Calculated properties

Compound, Case, Functional, Remark, Result
the reaction CH2C(CH)OH* → CH2C(CH)O* + H* on Rh(111), -, r2SCAN+rVV10//rev-vdW-DF2, not checked against measurements; the slab's lower magnetic state isn't used, reaction energy with each species adsorbed separately 0.00 eV
a 3-atom Ru cluster on β-Si3N4(10-10) with 4.5 NH2 and 4.5 NH per nm², unreacted with the surface, r2SCAN+rVV10, this method missed its lab check; may include a change of the surface itself; rests on an intact structure that is metastable against reacting with the surface, energy of the heaped or upright form less the flat-lying form 0.05 eV